{"compound": "Li2AgSn", "space_group": "F-43m", "system": "averaged over orientations, single crystal with fully diffuse surfaces", "method": "PBEsol + a Boltzmann size-effect model", "remark": "not checked against measurements; its bulk resistivity comes from a calculation that missed its lab check", "ρ_film (5 nm, 295 K) [μΩ·cm]": 19.3, "ρ_film (10 nm, 295 K) [μΩ·cm]": 14.1, "ρ_film (20 nm, 295 K) [μΩ·cm]": 11.2, "ρ_film (50 nm, 295 K) [μΩ·cm]": 9.47}
{"compound": "LaCu2", "space_group": "P6/mmm", "system": "averaged over orientations, single crystal with fully diffuse surfaces", "method": "RPBE + a Boltzmann size-effect model", "remark": "not checked against measurements; its bulk resistivity comes from a calculation that missed its lab check", "ρ_film (5 nm, 295 K) [μΩ·cm]": 32.4, "ρ_film (10 nm, 295 K) [μΩ·cm]": 26.1, "ρ_film (20 nm, 295 K) [μΩ·cm]": 22.9, "ρ_film (50 nm, 295 K) [μΩ·cm]": 21.1}
{"compound": "Al5Mo", "space_group": "R-3c", "system": "(0001) top surface, current along [11-20], single crystal with fully diffuse surfaces", "method": "r²SCAN + a Boltzmann size-effect model", "remark": "not checked against measurements; its bulk resistivity comes from a calculation that missed its lab check", "ρ_film (5 nm, 295 K) [μΩ·cm]": 47.6, "ρ_film (10 nm, 295 K) [μΩ·cm]": 34.4, "ρ_film (20 nm, 295 K) [μΩ·cm]": 27.3}
{"compound": "aluminium (Al)", "space_group": "Fm-3m", "system": "(111) top surface, current along [10-1], single crystal with fully diffuse surfaces", "method": "r²SCAN + a Boltzmann size-effect model", "ρ_film (5 nm, 295 K) [μΩ·cm]": 6.97, "ρ_film (10 nm, 295 K) [μΩ·cm]": 4.66, "ρ_film (20 nm, 295 K) [μΩ·cm]": 3.41}
{"compound": "Heusler Ni2HfAl", "space_group": "Fm-3m", "system": "(110) top surface, current in that plane and perpendicular to [1-10], single crystal with fully diffuse surfaces", "method": "r²SCAN + a Boltzmann size-effect model", "remark": "not checked against measurements; its bulk resistivity comes from a calculation that missed its lab check", "ρ_film (5 nm, 295 K) [μΩ·cm]": 43.8, "ρ_film (10 nm, 295 K) [μΩ·cm]": 41.1, "ρ_film (20 nm, 295 K) [μΩ·cm]": 39.8}
{"compound": "LiRuIn2", "space_group": "Fm-3m", "system": "averaged over orientations, single crystal with fully diffuse surfaces", "method": "PBEsol + a Boltzmann size-effect model", "remark": "not checked against measurements; its bulk resistivity comes from a calculation that missed its lab check", "ρ_film (5 nm, 295 K) [μΩ·cm]": 19.4, "ρ_film (10 nm, 295 K) [μΩ·cm]": 14.9, "ρ_film (20 nm, 295 K) [μΩ·cm]": 12.4, "ρ_film (50 nm, 295 K) [μΩ·cm]": 11.0}
{"compound": "rock-salt tantalum monocarbide", "system": "(001) top surface, current in that plane and perpendicular to [110], single crystal with fully diffuse surfaces", "method": "r²SCAN + a Boltzmann size-effect model", "remark": "not checked against measurements; its bulk resistivity comes from a calculation that missed its lab check; the phonons aren't converged", "ρ_film (5 nm, 295 K) [μΩ·cm]": 25.3, "ρ_film (10 nm, 295 K) [μΩ·cm]": 23.1, "ρ_film (20 nm, 295 K) [μΩ·cm]": 22.0}
{"compound": "B2 AuZn", "system": "averaged over orientations, single crystal with fully diffuse surfaces", "method": "r²SCAN + a Boltzmann size-effect model", "remark": "not checked against measurements; its bulk resistivity comes from a calculation that missed its lab check; the phonons aren't converged; the lattice has imaginary phonons at 295 K in one or more functionals", "ρ_film (5 nm, 295 K) [μΩ·cm]": 18.7, "ρ_film (10 nm, 295 K) [μΩ·cm]": 14.7, "ρ_film (20 nm, 295 K) [μΩ·cm]": 12.5, "ρ_film (50 nm, 295 K) [μΩ·cm]": 11.2}
{"compound": "CrB-type vanadium monoboride", "system": "averaged over orientations, single crystal with fully diffuse surfaces", "method": "RPBE + a Boltzmann size-effect model", "remark": "not checked against measurements; its bulk resistivity comes from a calculation that missed its lab check", "ρ_film (5 nm, 295 K) [μΩ·cm]": 23.8, "ρ_film (10 nm, 295 K) [μΩ·cm]": 17.5, "ρ_film (20 nm, 295 K) [μΩ·cm]": 14.1, "ρ_film (50 nm, 295 K) [μΩ·cm]": 12.0}
{"compound": "CrB-type yttrium monosilicide", "system": "averaged over orientations, single crystal with fully diffuse surfaces", "method": "PBEsol + a Boltzmann size-effect model", "remark": "not checked against measurements; its bulk resistivity comes from a calculation that missed its lab check", "ρ_film (5 nm, 295 K) [μΩ·cm]": 72.5, "ρ_film (10 nm, 295 K) [μΩ·cm]": 55.5, "ρ_film (20 nm, 295 K) [μΩ·cm]": 46.6, "ρ_film (50 nm, 295 K) [μΩ·cm]": 41.4}
{"compound": "beta-LiPb", "space_group": "Pm-3m", "system": "(001) top surface, current along [100], single crystal with fully diffuse surfaces", "method": "PBEsol + a Boltzmann size-effect model", "remark": "not checked against measurements; its bulk resistivity comes from a calculation that missed its lab check; the phonons aren't converged; the lattice has imaginary phonons at 295 K in one or more functionals", "ρ_film (5 nm, 295 K) [μΩ·cm]": 16.8, "ρ_film (10 nm, 295 K) [μΩ·cm]": 14.7, "ρ_film (20 nm, 295 K) [μΩ·cm]": 13.6}
{"compound": "C54 titanium digermanide", "system": "(111) top surface, current in that plane and perpendicular to [1-10], single crystal with fully diffuse surfaces, with a the shortest axis and c the longest", "method": "r²SCAN + a Boltzmann size-effect model", "remark": "not checked against measurements; its bulk resistivity comes from a calculation that missed its lab check", "ρ_film (5 nm, 295 K) [μΩ·cm]": 27.0, "ρ_film (10 nm, 295 K) [μΩ·cm]": 20.7, "ρ_film (20 nm, 295 K) [μΩ·cm]": 17.1}
{"compound": "D022-TiGa3", "space_group": "I4/mmm", "system": "(001) top surface, current in that plane and perpendicular to [100], single crystal with fully diffuse surfaces", "method": "r²SCAN + a Boltzmann size-effect model", "remark": "not checked against measurements; its bulk resistivity comes from a calculation that missed its lab check", "ρ_film (5 nm, 295 K) [μΩ·cm]": 21.6, "ρ_film (10 nm, 295 K) [μΩ·cm]": 16.7, "ρ_film (20 nm, 295 K) [μΩ·cm]": 14.0}
{"compound": "dihafnium silicide (Hf2Si)", "space_group": "I4/mcm", "system": "(001) top surface, current in that plane and perpendicular to [100], single crystal with fully diffuse surfaces", "method": "r²SCAN + a Boltzmann size-effect model", "remark": "not checked against measurements; its bulk resistivity comes from a calculation that missed its lab check", "ρ_film (5 nm, 295 K) [μΩ·cm]": 58.7, "ρ_film (10 nm, 295 K) [μΩ·cm]": 47.0, "ρ_film (20 nm, 295 K) [μΩ·cm]": 40.5}
{"compound": "SrNi2Ge", "space_group": "P63/mmc", "system": "(10-10) top surface, current along [-12-10], single crystal with fully diffuse surfaces", "method": "r²SCAN + a Boltzmann size-effect model", "remark": "not checked against measurements; its bulk resistivity comes from a calculation that missed its lab check", "ρ_film (5 nm, 295 K) [μΩ·cm]": 16.3, "ρ_film (10 nm, 295 K) [μΩ·cm]": 12.0, "ρ_film (20 nm, 295 K) [μΩ·cm]": 9.79}
{"compound": "B19 MoRh", "system": "(001) top surface, current in that plane and perpendicular to [010], single crystal with fully diffuse surfaces", "method": "PBEsol + a Boltzmann size-effect model", "remark": "not checked against measurements; its bulk resistivity comes from a calculation that missed its lab check; the lattice has imaginary phonons at 295 K in one or more functionals", "ρ_film (5 nm, 295 K) [μΩ·cm]": 16.3, "ρ_film (10 nm, 295 K) [μΩ·cm]": 14.0, "ρ_film (20 nm, 295 K) [μΩ·cm]": 12.7}
{"compound": "MgCu4In", "space_group": "F-43m", "system": "averaged over orientations, single crystal with fully diffuse surfaces", "method": "PBEsol + a Boltzmann size-effect model", "remark": "not checked against measurements; its bulk resistivity comes from a calculation that missed its lab check", "ρ_film (5 nm, 295 K) [μΩ·cm]": 17.2, "ρ_film (10 nm, 295 K) [μΩ·cm]": 13.0, "ρ_film (20 nm, 295 K) [μΩ·cm]": 10.7, "ρ_film (50 nm, 295 K) [μΩ·cm]": 9.38}
{"compound": "WAlB", "space_group": "Cmcm", "system": "(010) top surface, current along [001], single crystal with fully diffuse surfaces", "method": "r²SCAN + a Boltzmann size-effect model", "remark": "not checked against measurements; its bulk resistivity comes from a calculation that missed its lab check", "ρ_film (5 nm, 295 K) [μΩ·cm]": 32.1, "ρ_film (10 nm, 295 K) [μΩ·cm]": 26.4, "ρ_film (20 nm, 295 K) [μΩ·cm]": 23.4}
{"compound": "ZrNi2Al5", "space_group": "I4/mmm", "system": "(110) top surface, current in that plane and perpendicular to [1-10], single crystal with fully diffuse surfaces", "method": "r²SCAN + a Boltzmann size-effect model", "remark": "not checked against measurements; its bulk resistivity comes from a calculation that missed its lab check", "ρ_film (5 nm, 295 K) [μΩ·cm]": 71.5, "ρ_film (10 nm, 295 K) [μΩ·cm]": 49.8, "ρ_film (20 nm, 295 K) [μΩ·cm]": 38.0}
{"compound": "Os", "space_group": "P63/mmc", "system": "(10-10) top surface, current along [-12-10], single crystal with fully diffuse surfaces", "method": "r²SCAN + a Boltzmann size-effect model", "ρ_film (5 nm, 295 K) [μΩ·cm]": 12.9, "ρ_film (10 nm, 295 K) [μΩ·cm]": 10.9, "ρ_film (20 nm, 295 K) [μΩ·cm]": 9.66}
{"compound": "Ti3SiC2", "space_group": "P63/mmc", "system": "(10-11) top surface, current along [-12-10], single crystal with fully diffuse surfaces", "method": "r²SCAN + a Boltzmann size-effect model", "remark": "not checked against measurements; its bulk resistivity comes from a calculation that missed its lab check", "ρ_film (5 nm, 295 K) [μΩ·cm]": 33.7, "ρ_film (10 nm, 295 K) [μΩ·cm]": 25.8, "ρ_film (20 nm, 295 K) [μΩ·cm]": 21.4}
{"compound": "NbRh", "space_group": "Pmma", "system": "(110) top surface, current along [001], single crystal with fully diffuse surfaces", "method": "PBEsol + a Boltzmann size-effect model", "remark": "not checked against measurements; its bulk resistivity comes from a calculation that missed its lab check; the lattice has imaginary phonons at 295 K in one or more functionals", "ρ_film (5 nm, 295 K) [μΩ·cm]": 30.7, "ρ_film (10 nm, 295 K) [μΩ·cm]": 28.0, "ρ_film (20 nm, 295 K) [μΩ·cm]": 26.7}
{"compound": "β-LiAl", "space_group": "Fd-3m", "system": "averaged over orientations, single crystal with fully diffuse surfaces", "method": "r²SCAN + a Boltzmann size-effect model", "remark": "not checked against measurements; its bulk resistivity comes from a calculation that missed its lab check", "ρ_film (5 nm, 295 K) [μΩ·cm]": 81.2, "ρ_film (10 nm, 295 K) [μΩ·cm]": 61.1, "ρ_film (20 nm, 295 K) [μΩ·cm]": 49.9, "ρ_film (50 nm, 295 K) [μΩ·cm]": 42.8}
{"compound": "Li2MgIn", "space_group": "Fm-3m", "system": "averaged over orientations, single crystal with fully diffuse surfaces", "method": "RPBE + a Boltzmann size-effect model", "remark": "not checked against measurements; its bulk resistivity comes from a calculation that missed its lab check", "ρ_film (5 nm, 295 K) [μΩ·cm]": 21.2, "ρ_film (10 nm, 295 K) [μΩ·cm]": 15.8, "ρ_film (20 nm, 295 K) [μΩ·cm]": 12.9, "ρ_film (50 nm, 295 K) [μΩ·cm]": 11.1}